{"formula": "Pd4Se", "sg": "P-421c", "case": "(001) surface, 11.3 Å film", "xc": "DFT-PBE", "work function Φ [eV]": 4.58}
{"formula": "HfCo₂Si₂", "sg": "I4/mmm, No. 139", "case": "(100) slab, thickness t = 7.4 Å", "xc": "DFT-PBE", "electronic density of states near the Fermi level (within about 0.2 eV) [states/eV per atom]": 0.957}
{"formula": "wurtzite boron nitride", "case": "(112̄0) slab, thickness t = 3.8 Å", "xc": "DFT (LDA)", "EA [eV]": 4.39, "experiment": "BN (cubic, F-43m): electron affinity = -0.3 eV"}
{"formula": "molybdenum monoarsenide", "sg": "P6₃/mmc, No. 194", "case": "neutral Va_Mo (site 2 of 2), supercell of 32 atoms, under molybdenum-rich conditions", "xc": "DFT (LDA)", "remark": "doubtful: it includes the strain energy of another functional's geometry", "formation energy [eV]": 0.56}
{"formula": "GaAlN2", "sg": "Pmn21", "case": "Fe substituting for Ga, 1 in 8", "xc": "DFT-PBEsol", "a-axis length [Å]": 3.147, "cell length b [Å]": 5.452, "unit cell dimension c [Å]": 5.092, "average distance from the dopant site to its 4 nearest neighbors [Å]": 1.954, "per-atom volume change ΔV/V0 [%]": 0.081}
{"formula": "2H-MoTe2", "sg": "P63/mmc", "case": "sheet, 1 layer", "xc": "DFT (LDA)", "hole conductivity effective mass (directional harmonic mean) [m_0]": 0.701}
{"formula": "Cd8Se3Te5", "sg": "Pm", "xc": "DFT-PBEsol", "theoretical largest energy gap near the Fermi level [eV]": 0.234, "theoretical ε(lowest unoccupied) − ε(highest occupied) [eV]": 0.234}
{"formula": "ordered Hf₀.₅Ti₀.₅O₂", "sg": "I4̄m2, No. 119", "case": "(100) slab, thickness t = 3.9 Å", "xc": "HSEsol", "EA [eV]": 3.03}
{"formula": "Rb2SnF6", "sg": "P-3m1", "case": "(10-10) surface, 10.7 Å film", "xc": "DFT-r2SCAN", "ionization energy [eV]": 7.91}
{"formula": "NiCoSi₄", "sg": "P4/mmm, No. 123", "xc": "DFT-PBEsol", "electronic density of states near the Fermi level (within about 0.2 eV) [states/eV per atom]": 0.200}
{"formula": "AlGaAg₂S₄", "sg": "I4̄, No. 82", "xc": "DFT-PBEsol", "a-axis length [Å]": 5.640, "unit cell dimension c [Å]": 10.47}
{"formula": "NbBiC₂", "sg": "R3m, No. 160", "case": "free-standing 2D crystal, 1-layer", "xc": "PBE+D3(BJ)", "cleavage energy [J m⁻²]": 0.51}